Calculations on a neutral In-on-Cu antisite defect (In_{Cu}) (site 3 of 3) in In2Cu9Zr [No. 166] (36-atom cell, from the pure elements) with r2SCAN yield a defect formation energy of 0.45 eV.
Calculations on Sn substituting for Sb in Al4As3Sb [Amm2] (1 in 4) with r2SCAN yield a lattice constant a of 4.062 Å, a lattice constant b of 16.40 Å, a lattice constant c of 11.74 Å, a mean distance from the doped site to its 4 nearest neighbours of 2.633 Å and a change in volume per atom of 0.111 %.
Calculations on a neutral Y vacancy (next to 2 P and 3 S) in Y8P3S4 [C2/m] (30-atom cell, from the pure elements) with PET-OMat-S (machine-learned potential) yield a defect formation energy of 2.59 eV.
Calculations on a neutral vacant Se site (Va_{Se}) (next to 4 Mo) in Chevrel-phase Mo6NaSe8 (30-atom cell, from the pure elements) with r2SCAN yield a defect formation energy of 2.94 eV.